low-density amorphous InGaZnO4 (5.24 g/cm³), O atom (bonded to 1 In, 1 Ga and 1 Zn; 3.02 Å from the defect) at interstitial H (charge +1; as a hydroxyl; nearest metals In at 2.6 Å, In at 2.7 Å, Ga at 3.0 Å, Ga at 3.1 Å and Zn at 3.1 Å) by DFT-r2SCAN (remark: such values missed their lab check; a learned potential made the glass) => ¹⁷O C_Q 5.25 MHz, quadrupolar asymmetry 0.53
rhombohedral barium titanate, As incorporated on the Ba sublattice, chemical potentials referenced to the elemental phases by r2SCAN with HSE06 band edges (remark: not checked against measurements) => defect formation energy with EF halfway between the VBM and CBM 4.92 eV, equilibrium charge state for a mid-gap Fermi level 1 e
silicon (Si), interstitial C, charge -1, spin 1/2, about Cs symmetry, nucleus: Si with 1 C at 1.76 Å and 2 Si at 2.28 Å, with the most spin by DFT-HSE06 (remark: the isotropic part lacks core polarization) => ²⁹Si isotropic hf coupling (Axx + Ayy + Azz)/3 -124 MHz, silicon-29 dipolar hyperfine coupling constant (A∥ − A_iso)/2 -42.0 MHz
HfSiO4 in I41/amd, Sb on Hf's site, charge +1, atom: O with 1 Si at 1.66 Å, 1 Sb at 2.05 Å and 1 Hf at 2.31 Å, 2.0 Å from the defect by r2SCAN ΔSCF (remark: such values missed their lab check) => change in oxygen 1s binding energy from its perfect-crystal value 0.82 eV, O 1s BE shift due to initial-state effects, relative to the perfect lattice 1.06 eV, screening contribution to the O 1s binding-energy shift with respect to the pristine crystal -0.24 eV
N on O's site in amorphous In-Ga-Zn oxide (In:Ga:Zn = 3:1:1), at an O site originally bonded to Zn at 1.91 Å, Zn at 1.94 Å, In at 2.10 Å by DFT-HSE06 (remark: a learned potential made the glass; not checked against measurements, and a related check on crystals missed; a single hole may be bound too weakly; one site in one model; may include the glass's own relaxation) => (0/1-) thermodynamic transition level below the conduction band edge 0.05 eV, (0/1-) thermodynamic transition level above the valence band edge 2.17 eV
adsorbate-free Ru(0001), F atom (in F4W; bonded to W, and to Ru of the surface; one of 2 alike) of the adsorbed product of the step WF5* → WF4* + F* (earlier: WF6 dissociates at its bond to F), adsorption density 0.99 nm⁻² by r2SCAN ΔSCF on r2SCAN+rVV10 geometries (remark: its lab check passed, but had no case like this; the product may have lower forms) => F 1s core-electron binding energy (CEBE) from EF on a scale anchored to one measured line 684.65 eV
wurtzite GaN in P63mc, H on N's site, neutral, H relaxed off the site, like an interstitial beside a vacancy, 1e20 defects/cm³, averaged over directions by HSE06 (partly with r2SCAN force constants) + T-matrix and Boltzmann transport (remark: the same calculation in r2SCAN missed its lab check; from a small supercell, whose images affect the defect strongly) => lattice thermal conductivity κL at 300 K in the mass-only approximation for defect scattering 234 W/m·K, lattice thermal conductivity at 300 K with defect scattering from force-constant changes only 78.3 W/m·K
beta-gallium oxide, As incorporated on the O sublattice, charge state +1, on the threefold O site next to two tetrahedrally coordinated Ga atoms by DFT-r2SCAN => off-centre shift of arsenic relative to the lattice site 0.45 angstrom
adsorption layer of C6H6 on the (10-11) facet of hexagonal MoSi2 with silicon termination, periodic surface cell of 1.07 square nanometres by RPBE//rev-vdW-DF2 (remark: not checked against measurements) => ΔE_ads per adsorbate (mean, 1.9 nm^-2, negative = exothermic) 1.19 eV
dissociative electron ionisation of isolated IrF(CO)2 (products: IrF(CO), CO⁺, 2 e⁻) by PBE0-D3(BJ)//ωB97X-D3(BJ) (remark: not checked against measurements; includes a large, rough spin-orbit shift) => thermochemical threshold at 0 K 16.65 eV
additional tungsten atom in the amorphous TaC matrix, largest interstitial voids as initial sites, relaxed, arithmetic mean over sites by DFT-r2SCAN (remark: not checked against measurements; a learned potential made the glass; the glass settled further at some sites) => solution energy relative to bulk W -0.12 eV
CdF2 in its bulk form in Fm-3m, etch reaction CdF2(s) + Hhfac(g) → CdF(hfac)(g) + HF(g) by RPBE//r2SCAN+rVV10 (remark: only r2SCAN+rVV10 has a lab check's verdict) => ΔE_overall per atom removed 1.30 eV